An O atom (bonded to 1 Ga and 3 Zn at 1.92 to 2.06 Å) in amorphous InGaZnO4 (cooled at 270 K/ps) (defect-free, quenched sample 1) was studied in r2SCAN with semicore states (remark: such values missed their lab check; a learned potential made the glass), where its C_Q (e²qQ/h) of ¹⁷O equals -3.20 MHz.
Within DFT (r2SCAN), an O atom (bonded to 1 In and 2 Ga at 1.85 to 2.15 Å) in a-InGaZnO (In:Ga:Zn = 2:2:1) (no defects, quench #1) (remark: such values missed their lab check; a learned potential made the glass) is found to have a C_Q (e²qQ/h) of ¹⁷O of 4.32 MHz and a ηQ of 0.72.
An O atom (bonded to 2 In and 1 Zn; 3.17 Å from the defect) at an O vacancy holding one H (charge +1; as H on metal; the missing O was bonded to 4 In; nearest metals In at 2.0 Å, In at 2.3 Å, In at 2.5 Å, In at 2.7 Å and In at 3.6 Å) in a-InGaZnO (In:Ga:Zn = 2:1:1) was studied in LAK on r2SCAN geometries (remark: such values missed their lab check; a learned potential made the glass), where its C_Q (e²qQ/h) of ¹⁷O equals 4.65 MHz.
Within DFT (r2SCAN), an O atom (of a hydroxyl; neighbours Zn at 1.97 Å (which has 5 O), In at 2.31 Å (5 O), In at 2.34 Å (5 O); H at 0.998 Å; 1.0 Å from the defect) at interstitial H (charge +1; as a hydroxyl; nearest metals Zn at 2.3 Å, Zn at 2.3 Å, In at 2.6 Å, In at 2.9 Å and In at 3.0 Å) in a-InGaZnO (In:Ga:Zn = 3:1:2) (remark: such values missed their lab check; a learned potential made the glass; the sign means little, as η is near 1) is found to have a C_Q (e²qQ/h) of ¹⁷O of 4.77 MHz and a ηQ of 0.87.
Within LAK on r2SCAN geometries, an O atom (bonded to 3 In; 2.69 Å from the defect) at an O vacancy (charge 0; the missing O was bonded to 4 In; nearest metals In at 1.8 Å, In at 2.2 Å, In at 2.3 Å, In at 2.5 Å and In at 3.7 Å) in a-InGaZnO (In:Ga:Zn = 5:1:3) (remark: such values missed their lab check; a learned potential made the glass) is found to have a C_Q (e²qQ/h) of ¹⁷O of 4.81 MHz.
Within DFT (r2SCAN), an O atom (bonded to 3 In and 1 Zn; 3.28 Å from the defect) at interstitial H (charge +1; as a hydroxyl; nearest metals In at 2.6 Å, Zn at 2.6 Å, In at 2.7 Å, In at 3.1 Å and In at 3.2 Å) in a-In-Zn-O (cation ratio In:Zn = 2:1) (remark: such values missed their lab check; a learned potential made the glass; includes a lasting rearrangement of the glass) is found to have a C_Q (e²qQ/h) of ¹⁷O of 3.32 MHz and a ηQ of 0.15.
An O atom (bonded to 2 In and 2 Ga at 1.86 to 2.45 Å) in a-In-Ga-O (cation ratio In:Ga = 2:1) (no defects, quench #2) was studied in HSE06 on r2SCAN geometries (remark: such values missed their lab check; a learned potential made the glass), where its C_Q (e²qQ/h) of ¹⁷O equals 4.65 MHz.
An O atom (bonded to 1 In, 1 Ga and 1 Zn; 1.62 Å from the defect) at interstitial H (charge -1; as a hydroxyl; nearest metals Zn at 2.3 Å, Zn at 2.3 Å, Ga at 2.5 Å, Ga at 2.8 Å and In at 3.0 Å) in a-InGaZnO (In:Ga:Zn = 1:1:2) was studied in HSE06 on r2SCAN geometries (remark: such values missed their lab check; a learned potential made the glass; metals trap two of the electrons, and in HSE06 such forms are almost never as stable as charge +1), where its C_Q (e²qQ/h) of ¹⁷O equals 4.85 MHz.
An O atom (bonded to 2 Ga and 1 Zn; 2.57 Å from the defect) at interstitial H (charge -1; as a hydroxyl; nearest metals Zn at 2.5 Å, In at 2.7 Å, Ga at 2.7 Å, Ga at 2.9 Å and Ga at 3.0 Å) in a-InGaZnO (In:Ga:Zn = 2:1:2) was studied in HSE06 on r2SCAN geometries (remark: such values missed their lab check; a learned potential made the glass; it may ionize in a larger cell; metals trap two of the electrons, and in HSE06 such forms are almost never as stable as charge +1; includes a lasting rearrangement of the glass), where its C_Q (e²qQ/h) of ¹⁷O equals 4.96 MHz.
An O atom (neighbours Zn at 1.94 Å (which has 4 O), In at 2.08 Å (6 O), In at 2.17 Å (6 O), In at 2.18 Å (5 O); 2.93 Å from the defect) at an O vacancy holding two H (charge 0; as two H on metals; the missing O was bonded to 4 In; nearest metals In at 2.1 Å, In at 2.1 Å, In at 2.3 Å, In at 2.5 Å and In at 3.5 Å) in amorphous In-Zn oxide (In:Zn = 1:1) was studied in HSE06 on r2SCAN geometries (remark: such values missed their lab check; a learned potential made the glass; includes a lasting rearrangement of the glass; the sign means little, as η is near 1), where its C_Q (e²qQ/h) of ¹⁷O equals 1.91 MHz and its ηQ equals 0.94.
An O atom (bonded to 3 In and 1 Zn at 2.01 to 2.28 Å) in a-In-Zn-O (cation ratio In:Zn = 5:1) (no defects, quench #1) was studied in LAK on r2SCAN geometries (remark: such values missed their lab check; a learned potential made the glass), where its C_Q (e²qQ/h) of ¹⁷O equals -2.99 MHz.
Within LAK on r2SCAN geometries, an O atom (bonded to 2 In and 2 Ga; 3.31 Å from the defect) at interstitial H (charge -1; as H on metal; nearest metals In at 1.8 Å, In at 2.0 Å, Ga at 3.3 Å, Ga at 3.4 Å and Ga at 3.5 Å) in a-In-Ga-O (cation ratio In:Ga = 3:1) (remark: such values missed their lab check; a learned potential made the glass; usually not the lowest form at this charge; includes a lasting rearrangement of the glass) is found to have a C_Q (e²qQ/h) of ¹⁷O of 3.30 MHz.
An O atom (bonded to 3 In; 3.92 Å from the defect) at interstitial H (charge -1; as a hydroxyl; nearest metals Zn at 2.5 Å, Zn at 2.5 Å, Zn at 2.7 Å, In at 2.9 Å and Zn at 3.1 Å) in a-In-Zn-O (cation ratio In:Zn = 1:2) was studied in LAK on r2SCAN geometries (remark: such values missed their lab check; a learned potential made the glass; it may ionize in a larger cell; metals trap two of the electrons, and in HSE06 such forms are almost never as stable as charge +1; includes a lasting rearrangement of the glass), where its C_Q (e²qQ/h) of ¹⁷O equals 4.87 MHz.
Within LAK on r2SCAN geometries, an O atom (bonded to 2 Ga and 2 Zn; 3.04 Å from the defect) at an O vacancy holding one H (charge -1; as H on metal; the missing O was bonded to 1 In, 1 Ga and 2 Zn; nearest metals Ga at 1.5 Å, Zn at 1.9 Å, Zn at 2.6 Å, In at 2.7 Å and Ga at 3.6 Å) in a-InGaZnO (In:Ga:Zn = 1:3:2) (remark: such values missed their lab check; a learned potential made the glass; it may ionize in a larger cell; metals trap two of the electrons, and in HSE06 such forms are almost never as stable as charge +1) is found to have a C_Q (e²qQ/h) of ¹⁷O of -1.86 MHz.
Within HSE06 on r2SCAN geometries, an O atom (bonded to 1 In and 3 Zn; 3.93 Å from the defect) at interstitial H (charge -1; as a hydroxyl; nearest metals Ga at 2.2 Å, Zn at 2.2 Å, Ga at 2.5 Å, Zn at 2.6 Å and In at 3.1 Å) in a-InGaZnO (In:Ga:Zn = 4:2:3) (remark: such values missed their lab check; a learned potential made the glass; metals trap two of the electrons, and in HSE06 such forms are almost never as stable as charge +1; includes a lasting rearrangement of the glass) is found to have a C_Q (e²qQ/h) of ¹⁷O of 2.64 MHz.
An O atom (bonded to 3 In and 1 Ga at 1.85 to 2.31 Å) in a-InGaZnO (In:Ga:Zn = 2:3:1) (no defects, quench #1) was studied in LAK on r2SCAN geometries (remark: such values missed their lab check; a learned potential made the glass), where its C_Q (e²qQ/h) of ¹⁷O equals 2.54 MHz.
An O atom (bonded to 2 In and 2 Ga; 3.35 Å from the defect) at interstitial H (charge -1; as a hydroxyl; nearest metals Ga at 2.5 Å, Ga at 2.5 Å, Ga at 2.7 Å, Ga at 3.0 Å and Ga at 3.1 Å) in a-In-Ga-O (cation ratio In:Ga = 1:5) was studied in HSE06 on r2SCAN geometries (remark: such values missed their lab check; a learned potential made the glass; metals trap two of the electrons, and in HSE06 such forms are almost never as stable as charge +1; includes a lasting rearrangement of the glass), where its C_Q (e²qQ/h) of ¹⁷O equals 2.14 MHz.
An O atom (bonded to 3 In at 2.08 to 2.11 Å) in amorphous In-Ga-Zn oxide (In:Ga:Zn = 10:1:1) (defect-free, quenched sample 4) was studied in r2SCAN with semicore states (remark: such values missed their lab check; a learned potential made the glass), where its C_Q (e²qQ/h) of ¹⁷O equals 4.83 MHz.
Within HSE06 on r2SCAN geometries, an O atom (bonded to 1 In and 2 Zn; 3.38 Å from the defect) at interstitial H (charge -1; as a hydroxyl; nearest metals Zn at 2.5 Å, Zn at 2.5 Å, Zn at 2.5 Å, Ga at 3.2 Å and Ga at 3.2 Å) in a-InGaZnO (In:Ga:Zn = 1:2:1) (remark: such values missed their lab check; a learned potential made the glass; metals trap two of the electrons, and in HSE06 such forms are almost never as stable as charge +1; includes a lasting rearrangement of the glass) is found to have a C_Q (e²qQ/h) of ¹⁷O of 5.11 MHz.
Within LAK on r2SCAN geometries, an O atom (bonded to 2 Ga and 2 Zn; 2.95 Å from the defect) at an O vacancy holding one H (charge -1; as H on metal; the missing O was bonded to 2 Ga and 2 Zn; nearest metals Ga at 1.8 Å, Zn at 2.6 Å, Zn at 2.8 Å, Zn at 3.3 Å and Zn at 3.4 Å) in a-Ga-Zn-O (cation ratio Ga:Zn = 1:2) (remark: such values missed their lab check; a learned potential made the glass; metals trap two of the electrons, and in HSE06 such forms are almost never as stable as charge +1; includes a lasting rearrangement of the glass) is found to have a C_Q (e²qQ/h) of ¹⁷O of -2.83 MHz.
Within LAK on r2SCAN geometries, an O atom (bonded to 4 In at 2.09 to 2.32 Å) (the higher in coupling of 2 such) in amorphous In2O3 (defect-free, quenched sample 2) (remark: such values missed their lab check; a learned potential made the glass) is found to have a C_Q (e²qQ/h) of ¹⁷O of -1.90 MHz.
An O atom (bonded to 1 In and 3 Zn at 1.98 to 2.17 Å) in a-InGaZnO (In:Ga:Zn = 3:1:1) (no defects, quench #4) was studied in DFT (r2SCAN) (remark: such values missed their lab check; a learned potential made the glass), where its C_Q (e²qQ/h) of ¹⁷O equals 2.26 MHz and its ηQ equals 0.35.
Within DFT (r2SCAN), an O atom (bonded to 1 In and 3 Zn; 3.24 Å from the defect) at an O vacancy (charge 0; the missing O was bonded to 1 In and 3 Zn; nearest metals Zn at 1.8 Å, Zn at 1.8 Å, Zn at 1.8 Å, In at 2.2 Å and Zn at 3.1 Å) in amorphous In-Zn oxide (In:Zn = 1:3) (remark: such values missed their lab check; a learned potential made the glass; includes a lasting rearrangement of the glass) is found to have a C_Q (e²qQ/h) of ¹⁷O of 1.70 MHz and a ηQ of 0.30.
An O atom (neighbours Ga at 1.85 Å (which has 4 O), Ga at 1.87 Å (4 O), Zn at 1.97 Å (5 O); 2.51 Å from the defect) at interstitial H (charge -1; as H on metal; nearest metals Ga at 1.6 Å, Zn at 2.5 Å, Ga at 2.7 Å, In at 2.9 Å and In at 3.3 Å) in a-InGaZnO (In:Ga:Zn = 1:4:1) was studied in LAK on r2SCAN geometries (remark: such values missed their lab check; a learned potential made the glass; usually not the lowest form at this charge), where its C_Q (e²qQ/h) of ¹⁷O equals 5.29 MHz and its ηQ equals 0.37.
Within HSE06 on r2SCAN geometries, an O atom (bonded to 1 In and 2 Ga; 2.62 Å from the defect) at an O vacancy (charge +2; the missing O was bonded to 3 In and 1 Ga; nearest metals Ga at 2.1 Å, In at 2.3 Å, In at 2.4 Å, In at 2.8 Å and Zn at 2.9 Å) in amorphous In-Ga-Zn oxide (In:Ga:Zn = 3:2:1) (remark: such values missed their lab check; a learned potential made the glass; includes a lasting rearrangement of the glass) is found to have a C_Q (e²qQ/h) of ¹⁷O of 4.97 MHz.
Within DFT (r2SCAN), an O atom (neighbours In at 2.14 Å (which has 5 O), In at 2.14 Å (5 O), In at 2.20 Å (5 O), Zn at 2.33 Å (4 O); 2.58 Å from the defect) at an O vacancy holding two H (charge 0; as two H on metals; the missing O was bonded to 3 In; nearest metals In at 2.0 Å, In at 2.4 Å, In at 2.5 Å, In at 2.6 Å and In at 3.1 Å) in a-InGaZnO (In:Ga:Zn = 5:1:6) (remark: such values missed their lab check; a learned potential made the glass; includes a lasting rearrangement of the glass) is found to have a C_Q (e²qQ/h) of ¹⁷O of -2.28 MHz and a ηQ of 0.28.